DFT results

| compound | symmetry | method | remark | ΔE$_{f}$ [eV per atom] |
|---|---|---|---|---|
| tetragonal CaAs$_{2}$O$_{4}$ | I4/mmm | r2SCAN | doubtful: two programs disagree under PBEsol | -1.69 |
| BaHfN2O8 | P-3m1 | SCAN | - | -1.44 |
| trigonal ordered Mg$_{0.125}$Zn$_{0.875}$O | P3m1 | PBEsol | - | -1.64 |
| triclinic ordered Zn$_{0.75}$Cd$_{0.25}$PbAs$_{1.5}$Sb$_{0.5}$ | P1 | SCAN+rVV10 | doubtful: it includes the strain energy of another functional's geometry | 0.00 |
| Ti2NiAs | P21/m | MACE-MPA-0 (machine-learned potential) | - | -0.69 |
| trigonal RuAg$_{3}$Co$_{2}$ | P3m1 | r2SCAN | - | 0.25 |
| orthorhombic ordered Ga$_{0.2}$Al$_{0.8}$P$_{0.2}$As$_{0.8}$ | Imm2 | PBEsol | - | -0.43 |
| Na3Ag3As2 | R-3m | rev-vdW-DF2 | doubtful: it includes the strain energy of another functional's geometry | -0.26 |
| HfTiNi2Si2 | Amm2 | SevenNet-l3i5 (machine-learned potential) | doubtful: it relaxed to a cell whose proportions differ from the given one's by over 8% | -0.48 |
| cubic HfCoNi$_{4}$ | F$\bar{4}$3m | PBEsol | - | -0.27 |
| monoclinic SnHg$_{2}$Be$_{3}$Se$_{6}$ | C2 | PBEsol | - | -0.29 |
| tetragonal Ca$_{2}$MgAg$_{4}$Ga$_{3}$ | P$\bar{4}$m2 | rMS-RPBEl | doubtful: it includes the strain energy of another functional's geometry | -0.32 |
| rhombohedral Pd$_{2}$Te$_{3}$ | R$\bar{3}$m | rev-vdW-DF2 | - | -0.32 |
| Cd2Sn5S7 | R3m | PBEsol | - | -0.31 |
| monoclinic Ba$_{2}$YBiO$_{2}$Te$_{3}$ | Cm | PBEsol | - | -1.85 |
| VSi3C4 | R3m | r2SCAN | - | -0.20 |
| Y3Ni2CuAl3 | P-62m | r2SCAN | - | -0.57 |
| tetragonal RbCO | I4/mmm | MACE-MPA-0 (machine-learned potential) | - | -0.95 |
| tetragonal Ag$_{2}$CuSn | P4/mmm | OFR2 | - | 0.08 |
| tetragonal V$_{2}$CrRu$_{9}$ | P4/mmm | MACE-MPA-0 (machine-learned potential) | - | -0.01 |
| tetragonal Ag$_{6}$CdIn | P4/mmm | LDA | - | -0.06 |
| Mg3Hg2Te5 | I-4m2 | r2SCAN+SOC | doubtful: it includes the strain energy of another functional's geometry | -0.70 |
| trigonal Cs$_{2}$YScSe$_{4}$ | P$\bar{3}$m1 | SevenNet-l3i5 (machine-learned potential) | - | -1.65 |
| tetragonal Cu$_{2}$CrSnSe$_{4}$ | I$\bar{4}$2m | r2SCAN | - | -0.38 |